First-principles data

[r2SCAN+rVV10] fluorinated anatase TiO2(101), with 5.2 terminal F and 5.2 bridging F per nm², etch step *TiF2 + *O + HF(g) + HF(g) → *TiF2-F + *O-H + HF(g) (HF splitting its H-F bond over TiF2 and O, with a second HF as the proton's relay), 1.16 nm² cell (remark: charges from the smooth valence density): atoms-in-molecules charge on the reacting oxygen atom in the transition structure = -1.27 e, atoms-in-molecules charge on the reacting titanium atom in the transition structure = 2.42 e
[r2SCAN] amorphous In-Zn mixed oxide with a molar In-to-Zn ratio of 1:1, In atom (bonded to 6 O; 3.67 Å from the defect) at interstitial H (charge -1; as H on metal; nearest metals Zn at 1.7 Å, In at 1.8 Å, Zn at 2.5 Å, In at 2.8 Å and Zn at 3.3 Å) (remark: such values missed their lab check, which had only other elements; a learned potential made the glass; usually not the lowest form at this charge): ¹¹⁵In quadrupolar coupling constant C_Q = -243 MHz, electric field gradient asymmetry parameter = 0.61
[ωB97X-D3(BJ)] gas-phase reaction Si(CH3)3(NHSi(CH3)3) + cyclo[OSiH2OSiH2] → Si(CH3)3(NHSiH2OSiH2OSi(CH3)3), second reactant: a molecular model of a siloxane ring of two Si; surface modeled: silica: ΔS‡(298 K, 1 bar) relative to separated reactants on the singlet surface = -208.5 J/(mol K), zero-point vibrational energy contribution to the enthalpy of activation from separated reactants along the singlet path = 13.7 kJ mol⁻¹
[r2SCAN on HSE06 geometries] α-Al2O3 [R-3c], Si on Al's site next to a vacancy of O, charge -2, spin 1/2, about C1 symmetry, nucleus: O with 4 Al at 1.85 to 1.97 Å, 2.96 Å from the atom with the most spin (remark: in a test radical the isotropic part was over 25% off the all-electron value): isotropic hyperfine interaction with the oxygen-17 nucleus = -36.6 MHz, ¹⁷O dipolar hyperfine coupling T (A∥ = a_iso + 2T) = -3.45 MHz